Task: estimate the r2SCAN+rVV10 result for 1L-GaTe/Rh (110) (remark: the sheet didn't stay whole).
Answer: change of vacuum level on adding the sheet -0.302 eV

Q: What does r2SCAN + SOC give for Co7Fe2Sc3 (R-3m, No. 166)?
A: The magnetic anisotropy constant is 0.28 MJ/m³, the magnetic anisotropy energy is 0.032 meV per magnetic atom, the magnetic anisotropy field is 0.70 T, the magnetic hardness parameter is 0.59 and the bound on the energy product is 204 kJ/m³.

Q: What does r2SCAN+rVV10 give for HgTbCsSe3 (Cmcm, No. 63)?
A: The field gradient Vzz (Hg) is -18.5 ×10²¹ V/m² and the field gradient's asymmetry (Hg) is 0.30.

Q: What does r2SCAN give for a random substitutional alloy of Gd0.125Bi0.875VO4 (I4_1/amd, No. 141)?
A: The interaction parameter is 0.026 eV per shared site and the net spin moment is 0.00 μB/atom.

Task: estimate the r2SCAN+rVV10 with HSE06 band edges result for a Eu_Sn center in ilmenite-type SnTiO3 (R-3, No. 148).
Answer: transition level above valence band (+1/0) 0.03 eV

Task: estimate the r2SCAN+rVV10 result for TmO2H2Cl (P2_1/m, No. 11) (for T = 300 K).
Answer: four phonon percent of heat carrying phonons scattering 8 and tunnelling percent of conductivity 3

Task: estimate the HSE06 + SOC result for α-tin(II) sulfide (Pnma, No. 62).
Answer: undoped Seebeck coefficient with scattering by density of states (300 K) -509 μV/K

Q: What does r2SCAN+rVV10 give for AuAgTe (C2/m, No. 12)?
A: The field gradient Vzz (Au) is -32.3 ×10²¹ V/m², the field gradient's asymmetry (Au) is 0.30, the quadrupole coupling size (Au) is 428 MHz and the highest NQR line (Au) is 217 MHz.